First-principles data

r²SCAN+rVV10 run on Ag (Fm-3m) finished: electronic density of states near the Fermi level (within about 0.4 eV) = 0.257 states/eV per atom
HSE06 hybrid DFT run on Y4ZnSe3 (I4/mmm) finished: electronic density of states near the Fermi level (within about 0.4 eV) = 0.369 states/eV per atom
HSE06 hybrid DFT run on ordered ZnS0.75Se0.25 (P63mc), As dopant on a Se site, 1 in 6 finished: calculated widest band gap in the vicinity of the Fermi level = 2.032 eV, calculated HOMO-LUMO gap = 0.000 eV
r²SCAN+D4 run on SbBrCl3 (P1), neutral Cl vacancy (site 4 of 6), 30-atom cell finished: calculated widest band gap in the vicinity of the Fermi level = 1.194 eV, calculated HOMO-LUMO gap = 0.576 eV
EAM (force field) run on ZrNi6Pt2 (Immm) finished: transverse sound velocity vt of the polycrystalline aggregate = 2.072 km s⁻¹, θD from elastic constants = 299.7 K
PET-OMat-S (machine-learned potential) run on ordered CuAl0.5Ga0.5SeTe (C2) finished: bulk modulus B0 = 53 GPa
r2SCAN meta-GGA run on RbTlI2 (R3m) finished: cell volume per atom = 47.3 Å³ per atom
rVV10 run on NbSiSe (P4/nmm) finished: electronic density of states near the Fermi level (within about 0.4 eV) = 0.450 states/eV per atom